Computed values

## Al1 Ba1 La1 O4 (P2$_1$2$_1$2$_1$, #19)
r2SCAN results
single-crystal elastic constant C44: 49.5 GPa
single-crystal elastic constant C55: 66.0 GPa
single-crystal elastic constant C66: 41.8 GPa

## YAgTeSe (P21)
r2SCAN+rVV10 and r2SCAN results
single-crystal elastic constant C44: 40.2 GPa
single-crystal elastic constant C55: 28.4 GPa
single-crystal elastic constant C66: 28.9 GPa
single-crystal elastic constant C15: -0.6 GPa
single-crystal elastic constant C25: 2.8 GPa
single-crystal elastic constant C35: -3.5 GPa

## Ni1 O6 Sc2 Ti1 (R3, #146)
r2SCAN+U and HSE06 results
single-crystal elastic constant C15: 1.7 GPa

## Be1 Cu1 Ga1 Se3 (Cm, #8)
r2SCAN results
single-crystal elastic constant C46: -10.1 GPa

## In2 Mg1 Te4 (I-4, #82)
r2SCAN+rVV10 and r2SCAN results
single-crystal elastic constant C11: 37.5 GPa
single-crystal elastic constant C12: 20.6 GPa
single-crystal elastic constant C13: 22.8 GPa
single-crystal elastic constant C33: 41.3 GPa
single-crystal elastic constant C44: 20.8 GPa
single-crystal elastic constant C66: 19.9 GPa

## Bi2FeAlO6 (R3)
r2SCAN+U and HSE06 results
single-crystal elastic constant C15: -6.2 GPa

## KPrP4O12 (P21)
r2SCAN results
single-crystal elastic constant C46: -3.0 GPa

## βII-Li$_3$VO$_4$
r2SCAN results
single-crystal elastic constant C44: 35.5 GPa
single-crystal elastic constant C55: 41.7 GPa
single-crystal elastic constant C66: 35.2 GPa

## Ag2Ga2Te3S (C2)
r2SCAN+rVV10 and r2SCAN results
single-crystal elastic constant C46: -1.0 GPa

## Al1 Cu2 Ga1 S2 Se2 (C2, #5)
r2SCAN results
single-crystal elastic constant C11: 134 GPa
single-crystal elastic constant C12: 65.1 GPa
single-crystal elastic constant C13: 36.2 GPa
single-crystal elastic constant C22: 109 GPa
single-crystal elastic constant C23: 64.0 GPa
single-crystal elastic constant C33: 133 GPa

## SrCaMgP2 (Cmc21)
r2SCAN+rVV10 and r2SCAN results
single-crystal elastic constant C11: 121 GPa
single-crystal elastic constant C12: 37.7 GPa
single-crystal elastic constant C13: 28.8 GPa
single-crystal elastic constant C22: 96.9 GPa
single-crystal elastic constant C23: 35.3 GPa
single-crystal elastic constant C33: 55.9 GPa

## N5 Nb1 Sr2 W1 (Cmc2$_1$, #36)
r2SCAN results
single-crystal elastic constant C11: 249 GPa
single-crystal elastic constant C12: 73.9 GPa
single-crystal elastic constant C13: 41.0 GPa
single-crystal elastic constant C22: 117 GPa
single-crystal elastic constant C23: 80.7 GPa
single-crystal elastic constant C33: 111 GPa